DFT results

Q: What does r2SCAN meta-GGA give for HfSeH₂ (space group R3m) (ε_biax = -0.75% in the (0001) plane) (remark: without LO-TO splitting)?
A: The ω_max(Γ) is 1431 1/cm.

Q: What does PET-OMat-S+D3(BJ) (machine-learned potential) give for Ga2Al5Sb7 (space group R3m) (remark: without LO-TO splitting)?
A: The ω_max(Γ) is 332 1/cm.

Task: estimate the r2SCAN meta-GGA result for NbBiPb₂O₆ (space group P4/mmm) (remark: without LO-TO splitting).
Answer: ω_max(Γ) 709 1/cm

Q: What does r2SCAN meta-GGA give for ZnGa2PbN4 (space group Pmm2) (remark: without LO-TO splitting)?
A: The ω_max(Γ) is 660 1/cm.